First-principles data

Calculations on CsCdBi (P4/nmm) with r2SCAN+rVV10 yield a magnetic moment of 0.0 μB per atom.
Calculations on ThPaSe4 (P2/m) with r2SCAN+D4 yield a shear modulus of elasticity of 13 GPa and a Young's modulus E of 32 GPa.